Computed values

MgCdHg2Se4 (space group I-42m), -1.6% uniaxial strain along [100] by PET-OMAD-S+D3(BJ) (machine-learned potential) -> lowest q = 0 optical phonon frequency ν_opt (minus sign if imaginary) 13.04 cm-1
C15 LaNi2 (space group Fd-3m) by HSEsol -> DOS within ~0.2 eV of E_F 0.397 states/eV per atom
Hf₂NbO₈Sn (space group Cmm2) by GGA-PBEsol -> average volume per atom 12.4 Å3/atom
CN₅V₂Zr₄ (space group P3m1) by PBEsol+DMFT -> largest lasting magnetic moment of any d shell in the paramagnetic regime 0.336 μB, largest instantaneous d-shell magnetic moment 1.766 μB, quasiparticle mass renormalisation 1.214
As₃BIn₄P₂ (space group R3m) by PET-OMat-S (machine-learned potential) -> single-crystal elastic constant C44 27.15 GPa, Poisson's ratio (Voigt–Reuss–Hill average) 0.298, empirically estimated Vickers hardness 4.076 GPa, polycrystalline longitudinal elastic wave velocity v_l 4.342 km s⁻¹, S-wave velocity of the polycrystalline material 2.329 km s⁻¹, Debye temperature from elastic constants 263.9 K
B27 SiTi by BEEF-vdW -> DOS within ~0.2 eV of E_F 0.314 states/eV per atom
CuGaLaMg (space group F-43m) by PET-MAD-S 1.6 (machine-learned potential) -> heat of formation -0.35 eV/atom
Heusler InMgPd₂ by PET-OMat-S (machine-learned potential) (remark: without LO-TO splitting) -> highest Γ-point phonon frequency 235 cm-1